Simulation summary

## SiH3(ads) on CoSi(100), mixed Co–Si termination, 1.17 nm² cell
RPBE//rev-vdW-DF2 results
remark: not checked against measurements
average formation energy per adsorbed species at 6.8 per square nanometre, relative to SiH4 and H2 in the gas phase: -0.23 eV
average formation energy per adsorbed species at 8.5 per square nanometre, relative to SiH4 and H2 in the gas phase: 0.16 eV

## adlayer of MoCp on Si-terminated hexagonal MoSi2(10-11), 1.78 nm² cell
RPBE//rev-vdW-DF2 results
remark: not checked against measurements; at best metastable in rev-vdW-DF2; lies above a mixture of thinner and denser layers in rev-vdW-DF2
E_f per adsorbate at 2.2 nm⁻² (average, referenced to Mo(s), CH4(g) and H2(g)): 5.79 eV

## adlayer of NiCp on Ni(111), 1.32 nm² cell
optB88-vdW//rev-vdW-DF2 results
remark: not checked against measurements; lies above a mixture of thinner and denser layers in rev-vdW-DF2
E_f per adsorbate at 2.3 nm⁻² (average, referenced to Ni(s), CH4(g) and H2(g)): 5.19 eV

## adlayer of CH on the Al termination of Al3Ti(110), 1.4 nm² cell
RPBE//rev-vdW-DF2 results
remark: not checked against measurements
average formation energy per adsorbed species at 0.7 per square nanometre, relative to CH4 and H2 in the gas phase: 1.65 eV
average formation energy per adsorbed species at 2.1 per square nanometre, relative to CH4 and H2 in the gas phase: 1.66 eV
average formation energy per adsorbed species at 4.3 per square nanometre, relative to CH4 and H2 in the gas phase: 1.74 eV
average formation energy per adsorbed species at 6.4 per square nanometre, relative to CH4 and H2 in the gas phase: 1.82 eV

## NH2/Ru(10-11), 0.93 nm² cell
r2SCAN+rVV10//rev-vdW-DF2 results
average formation energy per adsorbed species at 15.1 per square nanometre, relative to NH3 and H2 in the gas phase: -0.06 eV

## adlayer of dmap on Si-terminated NiSi2(111), 1.54 nm² cell, dmap: 1-dimethylamino-2-propoxide
r2SCAN+rVV10//rev-vdW-DF2 results
remark: not checked against measurements
average formation energy ΔE_form per adsorbed species at 0.7 adsorbates/nm², with gaseous CH4, H2O, NH3 and H2 as references: 2.96 eV
average formation energy ΔE_form per adsorbed species at 1.3 adsorbates/nm², with gaseous CH4, H2O, NH3 and H2 as references: 2.97 eV
average formation energy ΔE_form per adsorbed species at 2.0 adsorbates/nm², with gaseous CH4, H2O, NH3 and H2 as references: 2.97 eV
average formation energy ΔE_form per adsorbed species at 2.6 adsorbates/nm², with gaseous CH4, H2O, NH3 and H2 as references: 3.20 eV
average formation energy ΔE_form per adsorbed species at 3.3 adsorbates/nm², with gaseous CH4, H2O, NH3 and H2 as references: 3.36 eV
average formation energy ΔE_form per adsorbed species at 3.9 adsorbates/nm², with gaseous CH4, H2O, NH3 and H2 as references: 3.70 eV

## adlayer of EtCp on Si-terminated CoSi2(111), 1.49 nm² cell
optB88-vdW//rev-vdW-DF2 results
remark: not checked against measurements
average formation energy per adsorbed species at 0.7 per square nanometre, relative to CH4 and H2 in the gas phase: 6.32 eV
average formation energy per adsorbed species at 1.3 per square nanometre, relative to CH4 and H2 in the gas phase: 6.35 eV
average formation energy per adsorbed species at 2.0 per square nanometre, relative to CH4 and H2 in the gas phase: 6.34 eV
average formation energy per adsorbed species at 2.7 per square nanometre, relative to CH4 and H2 in the gas phase: 6.41 eV
average formation energy per adsorbed species at 4.0 per square nanometre, relative to CH4 and H2 in the gas phase: 6.54 eV
average formation energy per adsorbed species at 4.7 per square nanometre, relative to CH4 and H2 in the gas phase: 6.80 eV

## adlayer of IrCp on Ir(211), 1.09 nm² cell
RPBE//rev-vdW-DF2 results
remark: not checked against measurements; a forced packing, past saturation
E_f per adsorbate at 5.5 nm⁻² (average, referenced to Ir(s), CH4(g) and H2(g)): 8.13 eV

## CH3CH(CH2)CH3 on γ-phase TiAl(110) with Al termination, 1.37 nm² cell
RPBE//rev-vdW-DF2 results
remark: not checked against measurements
average formation energy per adsorbed species at 0.7 per square nanometre, relative to CH4 and H2 in the gas phase: 3.44 eV

## adsorbate layer of CHC on Si-terminated RhSi(011) with the MnP structure (axes c > a > b), 1.58 nm² cell
optB88-vdW//rev-vdW-DF2 results
remark: not checked against measurements; the surface itself rearranges
average formation energy per adsorbed species at 6.3 per square nanometre, relative to CH4 and H2 in the gas phase: 3.69 eV
average formation energy per adsorbed species at 10.7 per square nanometre, relative to CH4 and H2 in the gas phase: 3.92 eV

## HfN(100) slab with Hf/N termination and an adsorbed layer of Hf atoms, 1.03 nm² cell
rev-vdW-DF2 results
remark: not checked against measurements; lies above a mixture of thinner and denser layers in rev-vdW-DF2; the program warned about an electronic state
mean formation energy per adsorbate at 1.9 per nm², against Hf(s): 1.48 eV
mean formation energy per adsorbate at 3.9 per nm², against Hf(s): 0.92 eV
mean formation energy per adsorbate at 5.8 per nm², against Hf(s): 0.63 eV
mean formation energy per adsorbate at 6.8 per nm², against Hf(s): 0.54 eV
mean formation energy per adsorbate at 7.8 per nm², against Hf(s): 0.36 eV
mean formation energy per adsorbate at 8.8 per nm², against Hf(s): 0.22 eV

## an adlayer of atomic F on Ni-terminated δ-Ni2Si(100) (axes b < a < c), 1.05 nm² cell
optB88-vdW//rev-vdW-DF2 results
remark: not checked against measurements; the surface itself rearranges
ΔEf per adsorbate at 5.7 nm^-2 vs. F2(g), mean: -3.55 eV
ΔEf per adsorbate at 7.6 nm^-2 vs. F2(g), mean: -3.55 eV
ΔEf per adsorbate at 9.6 nm^-2 vs. F2(g), mean: -3.44 eV
ΔEf per adsorbate at 11.5 nm^-2 vs. F2(g), mean: -3.39 eV

## an adlayer of CH on Si/Ti-terminated Ti5Si3(0001), 1.44 nm² cell
RPBE//rev-vdW-DF2 results
remark: not checked against measurements; the surface itself rearranges; its magnetic state may differ from rev-vdW-DF2's; the program warned about an electronic state
average formation energy per adsorbed species at 9.7 per square nanometre, relative to CH4 and H2 in the gas phase: 1.69 eV

## adlayer of CH on the Si-terminated (111) surface of C54 TiSi2, 1.36 nm² cell
RPBE//rev-vdW-DF2 results
remark: not checked against measurements
average formation energy per adsorbed species at 0.7 per square nanometre, relative to CH4 and H2 in the gas phase: 1.54 eV
average formation energy per adsorbed species at 2.2 per square nanometre, relative to CH4 and H2 in the gas phase: 1.48 eV
average formation energy per adsorbed species at 4.4 per square nanometre, relative to CH4 and H2 in the gas phase: 1.45 eV

## adlayer of CN on the Al termination of RuAl(100), 1.07 nm² cell
RPBE//rev-vdW-DF2 results
remark: not checked against measurements; the surface itself rearranges
mean energy of formation per adspecies at a surface density of 9.3 nm⁻², relative to CH4(g), NH3(g) and H2(g): 2.90 eV

## CN(ads) on CoAl(110), mixed Al–Co termination, 0.91 nm² cell
RPBE//rev-vdW-DF2 results
remark: not checked against measurements; at best metastable in rev-vdW-DF2
mean energy of formation per adspecies at a surface density of 8.8 nm⁻², relative to CH4(g), NH3(g) and H2(g): 2.90 eV

## CH3C/Rh(211), 1.07 nm² cell
optB88-vdW//rev-vdW-DF2 results
average formation energy per adsorbed species at 0.9 per square nanometre, relative to CH4 and H2 in the gas phase: 0.97 eV
average formation energy per adsorbed species at 2.8 per square nanometre, relative to CH4 and H2 in the gas phase: 0.98 eV
average formation energy per adsorbed species at 3.7 per square nanometre, relative to CH4 and H2 in the gas phase: 1.01 eV
average formation energy per adsorbed species at 5.6 per square nanometre, relative to CH4 and H2 in the gas phase: 1.07 eV
average formation energy per adsorbed species at 7.5 per square nanometre, relative to CH4 and H2 in the gas phase: 1.17 eV
average formation energy per adsorbed species at 8.4 per square nanometre, relative to CH4 and H2 in the gas phase: 1.30 eV

## atomic C overlayer on the Al-Ir co-terminated (110) face of IrAl, 1.02 nm² cell
RPBE//rev-vdW-DF2 results
remark: not checked against measurements
average formation energy per adsorbed species at 1.0 per square nanometre, relative to CH4 and H2 in the gas phase: 2.75 eV
average formation energy per adsorbed species at 3.9 per square nanometre, relative to CH4 and H2 in the gas phase: 3.03 eV
average formation energy per adsorbed species at 4.9 per square nanometre, relative to CH4 and H2 in the gas phase: 3.17 eV
average formation energy per adsorbed species at 5.9 per square nanometre, relative to CH4 and H2 in the gas phase: 3.22 eV

## adlayer of NH on the Al termination of Al3Ta(110), 1.4 nm² cell
rev-vdW-DF2 results
remark: not checked against measurements; lies above a mixture of thinner and denser layers in rev-vdW-DF2
average formation energy per adsorbed species at 6.5 per square nanometre, relative to NH3 and H2 in the gas phase: -0.66 eV

## adlayer of IrCp on Si-terminated IrSi(011) (axes b < a < c), 1.57 nm² cell
optB88-vdW//rev-vdW-DF2 results
remark: not checked against measurements; a forced packing, past saturation
E_f per adsorbate at 5.1 nm⁻² (average, referenced to Ir(s), CH4(g) and H2(g)): 5.99 eV

## an adlayer of Cp on Ni/Si-terminated NiSi(111), 1.54 nm² cell
optB88-vdW//rev-vdW-DF2 results
remark: not checked against measurements; the surface itself rearranges; lies above a mixture of thinner and denser layers in rev-vdW-DF2
average formation energy per adsorbed species at 3.2 per square nanometre, relative to CH4 and H2 in the gas phase: 4.82 eV

## adlayer of CuCp on Al-terminated θ-CuAl2(001), 1.46 nm² cell
r2SCAN+rVV10//rev-vdW-DF2 results
remark: not checked against measurements
E_f per adsorbate at 0.7 nm⁻² (average, referenced to Cu(s), CH4(g) and H2(g)): 6.17 eV
E_f per adsorbate at 1.4 nm⁻² (average, referenced to Cu(s), CH4(g) and H2(g)): 6.15 eV
E_f per adsorbate at 2.1 nm⁻² (average, referenced to Cu(s), CH4(g) and H2(g)): 6.12 eV
E_f per adsorbate at 2.7 nm⁻² (average, referenced to Cu(s), CH4(g) and H2(g)): 6.11 eV
E_f per adsorbate at 3.4 nm⁻² (average, referenced to Cu(s), CH4(g) and H2(g)): 6.18 eV
E_f per adsorbate at 4.1 nm⁻² (average, referenced to Cu(s), CH4(g) and H2(g)): 6.27 eV

## Cp-covered W(110), 1.14 nm² cell
RPBE//rev-vdW-DF2 results
remark: not checked against measurements; lies above a mixture of thinner and denser layers in rev-vdW-DF2
average formation energy per adsorbed species at 2.6 per square nanometre, relative to CH4 and H2 in the gas phase: 5.54 eV

## Cl adatom layer on the (321) face of molybdenum, 1.11 nm² cell
r2SCAN+rVV10//rev-vdW-DF2 results
ΔEf per adsorbate at 0.9 nm^-2 vs. Cl2(g), mean: -3.59 eV
ΔEf per adsorbate at 3.6 nm^-2 vs. Cl2(g), mean: -3.52 eV
ΔEf per adsorbate at 5.4 nm^-2 vs. Cl2(g), mean: -3.38 eV
ΔEf per adsorbate at 7.2 nm^-2 vs. Cl2(g), mean: -3.25 eV
ΔEf per adsorbate at 9.0 nm^-2 vs. Cl2(g), mean: -3.08 eV
ΔEf per adsorbate at 10.8 nm^-2 vs. Cl2(g), mean: -2.91 eV

## SiH-covered Si-terminated tetragonal WSi2(112), 1.24 nm² cell
optB88-vdW//rev-vdW-DF2 results
remark: not checked against measurements; at best metastable in rev-vdW-DF2
average formation energy per adsorbed species at 14.5 per square nanometre, relative to SiH4 and H2 in the gas phase: 0.31 eV

## F adlayer on the Si-terminated TaSi2(10-12) surface, 1.53 nm² cell
RPBE//rev-vdW-DF2 results
remark: not checked against measurements
ΔEf per adsorbate at 0.7 nm^-2 vs. F2(g), mean: -3.72 eV
ΔEf per adsorbate at 2.0 nm^-2 vs. F2(g), mean: -3.64 eV
ΔEf per adsorbate at 5.9 nm^-2 vs. F2(g), mean: -3.66 eV

## CH3C(ads) on RhAl(110), mixed Al–Rh termination, 1.01 nm² cell
rev-vdW-DF2 results
remark: not checked against measurements
average formation energy per adsorbed species at 1.0 per square nanometre, relative to CH4 and H2 in the gas phase: 2.18 eV
average formation energy per adsorbed species at 2.0 per square nanometre, relative to CH4 and H2 in the gas phase: 2.21 eV
average formation energy per adsorbed species at 4.0 per square nanometre, relative to CH4 and H2 in the gas phase: 2.38 eV
average formation energy per adsorbed species at 4.9 per square nanometre, relative to CH4 and H2 in the gas phase: 2.40 eV
average formation energy per adsorbed species at 5.9 per square nanometre, relative to CH4 and H2 in the gas phase: 2.46 eV
average formation energy per adsorbed species at 6.9 per square nanometre, relative to CH4 and H2 in the gas phase: 2.52 eV

## SiCl(ads) layer on ZrSi2(021) (Si-term., c < a < b), 0.92 nm² cell
optB88-vdW//rev-vdW-DF2 results
remark: not checked against measurements; lies above a mixture of thinner and denser layers in rev-vdW-DF2
mean energy of formation per adspecies at a surface density of 4.4 nm⁻², relative to SiH4(g), HCl(g) and H2(g): -1.26 eV

## an adlayer of (CH3)3CN on Mo/N-terminated β-Mo2N(001), 1.62 nm² cell
r2SCAN+rVV10//rev-vdW-DF2 results
remark: not checked against measurements; a forced packing, past saturation
mean energy of formation per adspecies at a surface density of 4.3 nm⁻², relative to CH4(g), NH3(g) and H2(g): 2.54 eV

## atomic Cl overlayer on the Al-Ni co-terminated (110) face of NiAl, 0.94 nm² cell
r2SCAN+rVV10//rev-vdW-DF2 results
remark: not checked against measurements
ΔEf per adsorbate at 1.1 nm^-2 vs. Cl2(g), mean: -2.14 eV
ΔEf per adsorbate at 6.4 nm^-2 vs. Cl2(g), mean: -2.22 eV
ΔEf per adsorbate at 8.5 nm^-2 vs. Cl2(g), mean: -2.25 eV
ΔEf per adsorbate at 9.6 nm^-2 vs. Cl2(g), mean: -2.13 eV
ΔEf per adsorbate at 10.7 nm^-2 vs. Cl2(g), mean: -1.95 eV
ΔEf per adsorbate at 12.8 nm^-2 vs. Cl2(g), mean: -1.55 eV

## layer of NH adsorbates on the mixed Sc–Si termination of ScSi(010) (axis convention c < a < b), 1.16 nm² cell
RPBE//rev-vdW-DF2 results
remark: not checked against measurements; the surface itself rearranges; at best metastable in rev-vdW-DF2; may be far too high, as forms that rebuild the surface were set aside
average formation energy per adsorbed species at 13.8 per square nanometre, relative to NH3 and H2 in the gas phase: 0.15 eV

## overlayer of CH3O on Si-terminated HfSi(210) (b < c < a setting), 1.07 nm² cell
rev-vdW-DF2 results
remark: not checked against measurements
mean energy of formation per adspecies at a surface density of 0.9 nm⁻², relative to CH4(g), H2O(g) and H2(g): -0.36 eV
mean energy of formation per adspecies at a surface density of 1.9 nm⁻², relative to CH4(g), H2O(g) and H2(g): -0.38 eV
mean energy of formation per adspecies at a surface density of 3.7 nm⁻², relative to CH4(g), H2O(g) and H2(g): -0.34 eV
mean energy of formation per adspecies at a surface density of 5.6 nm⁻², relative to CH4(g), H2O(g) and H2(g): -0.18 eV
mean energy of formation per adspecies at a surface density of 7.5 nm⁻², relative to CH4(g), H2O(g) and H2(g): -0.06 eV